| Formula | Symmetry | Functional | Result |
|---|---|---|---|
| CuNi2AsO6 | P1 | r²SCAN+U | mean atoms-in-molecules (AIM) charge on Cu 1.28 e; mean atoms-in-molecules (AIM) charge on Ni 1.41 e; mean atoms-in-molecules (AIM) charge on As 2.82 e; mean atoms-in-molecules (AIM) charge on O -1.15 e |
| Sc9Sn3N2 | P-3m1 | DFT (r2SCAN) | mean atoms-in-molecules (AIM) charge on Sc 1.28 e; mean atoms-in-molecules (AIM) charge on Sn -2.37 e; mean atoms-in-molecules (AIM) charge on N -2.08 e |
| C13H13NO2 | P-1 | r²SCAN+rVV10 | mean atoms-in-molecules (AIM) charge on C 0.24 e; mean atoms-in-molecules (AIM) charge on H 0.04 e; mean atoms-in-molecules (AIM) charge on O -1.20 e; mean atoms-in-molecules (AIM) charge on N -1.28 e |
| SrAu3Ga5 | Cmcm | DFT (r2SCAN) | mean atoms-in-molecules (AIM) charge on Sr 1.49 e; mean atoms-in-molecules (AIM) charge on Au -1.12 e; mean atoms-in-molecules (AIM) charge on Ga 0.37 e |
| Sr3Pd2Cu2Ge4 | Immm | DFT (r2SCAN) | mean atoms-in-molecules (AIM) charge on Sr 1.40 e; mean atoms-in-molecules (AIM) charge on Pd -0.60 e; mean atoms-in-molecules (AIM) charge on Cu -0.43 e; mean atoms-in-molecules (AIM) charge on Ge -0.53 e |
| La2Rh3PtSi4 | P-4m2 | DFT (r2SCAN) | mean atoms-in-molecules (AIM) charge on La 1.58 e; mean atoms-in-molecules (AIM) charge on Rh -1.15 e; mean atoms-in-molecules (AIM) charge on Pt -1.30 e; mean atoms-in-molecules (AIM) charge on Si 0.39 e |
| Ca4Al5 | P63/mmc | DFT (r2SCAN) | mean atoms-in-molecules (AIM) charge on Ca 1.25 e; mean atoms-in-molecules (AIM) charge on Al -1.00 e |
| Eu3InO6 | Cmc21 | DFT (r2SCAN) | mean atoms-in-molecules (AIM) charge on Eu 2.07 e; mean atoms-in-molecules (AIM) charge on In 1.77 e; mean atoms-in-molecules (AIM) charge on O -1.33 e |
| LiAg5Cl8 | I-4 | DFT (r2SCAN) | mean atoms-in-molecules (AIM) charge on Li 0.91 e; mean atoms-in-molecules (AIM) charge on Ag 0.72 e; mean atoms-in-molecules (AIM) charge on Cl -0.57 e |
| La7BCl12 | R-3 | r²SCAN+rVV10 | mean atoms-in-molecules (AIM) charge on La 1.66 e; mean atoms-in-molecules (AIM) charge on B -2.27 e; mean atoms-in-molecules (AIM) charge on Cl -0.78 e |
| Na3Ce2NpTe6 | C2/m | r²SCAN+rVV10 | mean atoms-in-molecules (AIM) charge on Na 0.86 e; mean atoms-in-molecules (AIM) charge on Ce 1.70 e; mean atoms-in-molecules (AIM) charge on Np 1.69 e; mean atoms-in-molecules (AIM) charge on Te -1.28 e |
| Mg6Cu16Si7 | Fm-3m | DFT (r2SCAN) | mean atoms-in-molecules (AIM) charge on Mg 1.59 e; mean atoms-in-molecules (AIM) charge on Cu -0.43 e; mean atoms-in-molecules (AIM) charge on Si -0.38 e |
| AgCu3O4 | P42/m | r²SCAN+U | mean atoms-in-molecules (AIM) charge on Ag 0.84 e; mean atoms-in-molecules (AIM) charge on Cu 1.13 e; mean atoms-in-molecules (AIM) charge on O -1.06 e |
| TlAg2MoCl6 | R-3 | r²SCAN+U+rVV10 | mean atoms-in-molecules (AIM) charge on Tl 0.78 e; mean atoms-in-molecules (AIM) charge on Ag 0.61 e; mean atoms-in-molecules (AIM) charge on Mo 1.76 e; mean atoms-in-molecules (AIM) charge on Cl -0.62 e |
| cubic RbPbF3 | - | DFT (r2SCAN) | mean atoms-in-molecules (AIM) charge on Rb 0.92 e; mean atoms-in-molecules (AIM) charge on Pb 1.58 e; mean atoms-in-molecules (AIM) charge on F -0.83 e |
| KTa2Cl11 | P-1 | r²SCAN+rVV10 | mean atoms-in-molecules (AIM) charge on K 0.88 e; mean atoms-in-molecules (AIM) charge on Ta 2.59 e; mean atoms-in-molecules (AIM) charge on Cl -0.55 e |
| PdTeI6 | C2/m | r²SCAN+rVV10 | mean atoms-in-molecules (AIM) charge on Pd 0.21 e; mean atoms-in-molecules (AIM) charge on Te 0.88 e; mean atoms-in-molecules (AIM) charge on I -0.18 e |
| Sr3Pd2Cu3 | Cmcm | DFT (r2SCAN) | mean atoms-in-molecules (AIM) charge on Sr 1.35 e; mean atoms-in-molecules (AIM) charge on Pd -1.13 e; mean atoms-in-molecules (AIM) charge on Cu -0.59 e |
| KMo3S3 | P63/m | DFT (r2SCAN) | mean atoms-in-molecules (AIM) charge on K 0.85 e; mean atoms-in-molecules (AIM) charge on Mo 0.76 e; mean atoms-in-molecules (AIM) charge on S -1.04 e |
| C3H4N9O3Rb | P-1 | r²SCAN+rVV10 | mean atoms-in-molecules (AIM) charge on Rb 0.90 e; mean atoms-in-molecules (AIM) charge on C 0.94 e; mean atoms-in-molecules (AIM) charge on O -0.73 e; mean atoms-in-molecules (AIM) charge on N -0.34 e; mean atoms-in-molecules (AIM) charge on H 0.37 e |
| CaTa4O8 | Cm | DFT (r2SCAN) | mean atoms-in-molecules (AIM) charge on Ca 1.60 e; mean atoms-in-molecules (AIM) charge on Ta 2.22 e; mean atoms-in-molecules (AIM) charge on O -1.31 e |
| Rb2FeTe3O12 | R-3m | DFT (r2SCAN) | mean atoms-in-molecules (AIM) charge on Rb 0.91 e; mean atoms-in-molecules (AIM) charge on Fe 2.02 e; mean atoms-in-molecules (AIM) charge on Te 3.47 e; mean atoms-in-molecules (AIM) charge on O -1.19 e |
| perovskite DyCrO3 | - | r²SCAN+U | mean atoms-in-molecules (AIM) charge on Dy 2.19 e; mean atoms-in-molecules (AIM) charge on Cr 1.85 e; mean atoms-in-molecules (AIM) charge on O -1.35 e |
| BiNi2FeO6 | R3 | r²SCAN+U | mean atoms-in-molecules (AIM) charge on Bi 2.54 e; mean atoms-in-molecules (AIM) charge on Ni 1.33 e; mean atoms-in-molecules (AIM) charge on Fe 1.94 e; mean atoms-in-molecules (AIM) charge on O -1.19 e |